Simulation summary

When substitutional Co on the C site in 3C-SiC (charge +1, Co relaxed off the site, like an interstitial beside a vacancy, no free-carrier scattering, 1e20 defects/cm³) is calculated with r²SCAN + T-matrix and Boltzmann transport (remark: this method missed its lab check on dopants that give free carriers; the defect's scattering is probably a little low), the mean phonon-defect scattering rate (2 THz) is 2.2 ns⁻¹, the mean phonon-defect scattering rate (3 THz) is 350 ns⁻¹, the mean phonon-defect scattering rate (4 THz) is 27 ns⁻¹, the mean phonon-defect scattering rate (6 THz) is 250 ns⁻¹, the mean phonon-defect scattering rate (8 THz) is 160 ns⁻¹ and the mean phonon-defect scattering rate (12 THz) is 140 ns⁻¹.